{"formula": "ZnNi₂Co(101̄0) surface", "sg": "R3̄m, no. 166", "case": "5.8 Å film", "xc": "PBEsol", "magnetization M [μB per atom]": 0.65}
{"formula": "Ni₂Co₅Ru₂Fe", "sg": "Cm, no. 8", "xc": "r2SCAN", "magnetization M [μB per atom]": 1.35}
{"formula": "Ni₃Mn(0001) surface", "sg": "P6₃/mmc, no. 194", "case": "4.0 Å film", "xc": "HSE06", "magnetization M [μB per atom]": 1.75}
{"formula": "europium hydride bromide(100) surface", "sg": "P4/nmm, no. 129", "case": "10.1 Å film", "xc": "TASK", "magnetization M [μB per atom]": 2.33}
{"formula": "NbVO₄(001) surface", "sg": "I4₁/a, no. 88", "case": "5.1 Å film", "xc": "HISS", "magnetization M [μB per atom]": 0.33}
{"formula": "V2Te3", "sg": "R-3", "xc": "r2SCAN", "remark": "not the ground state", "magnetization M [μB per atom]": 0.82}
{"formula": "Pt₂Fe(101̄0) surface", "sg": "P6̄2m, no. 189", "case": "12.7 Å film", "xc": "r2SCAN", "magnetization M [μB per atom]": 1.37}
{"formula": "FePtPdNi", "sg": "R3m", "case": "(11-20) surface, 4.0 Å film", "xc": "PBEsol", "magnetization M [μB per atom]": 1.15}
{"formula": "Cu₂PtCo₂", "sg": "Immm, no. 71", "xc": "HSE06", "remark": "doubtful: the cells may be in different spin or electronic states, so their differences needn't come from the stated change", "magnetization M [μB per atom]": 0.89}
{"formula": "Co₄Ir₆RuMo", "sg": "P1̄, no. 2", "xc": "LDA", "magnetization M [μB per atom]": 0.11}
{"formula": "Co₂LaAsN(100) surface", "sg": "Cmcm, no. 63", "case": "7.5 Å film", "xc": "PBEsol", "magnetization M [μB per atom]": 0.11}
{"formula": "Cr₃CAs(110) surface", "sg": "Cmcm, no. 63", "case": "8.4 Å film", "xc": "r2SCAN", "remark": "not the ground state; doubtful", "magnetization M [μB per atom]": 1.00}
{"formula": "CrTi₂Zr₂N₅(110) surface", "sg": "I4mm, no. 107", "case": "8.7 Å film", "xc": "PBEsol", "remark": "not the ground state", "magnetization M [μB per atom]": 0.26}
{"formula": "NiPt₄Fe₄(100) surface", "sg": "I4/mmm, no. 139", "case": "4.0 Å film", "xc": "r2SCAN", "magnetization M [μB per atom]": 1.80}
{"formula": "Pd₃Ni₂CoFe₄Mn₂", "sg": "Pmm2, no. 25", "xc": "PBEsol", "magnetization M [μB per atom]": 1.85}
{"formula": "Fe2Pd5", "sg": "C2/c", "case": "(001) surface, 10.5 Å film", "xc": "HSE06", "magnetization M [μB per atom]": 1.19}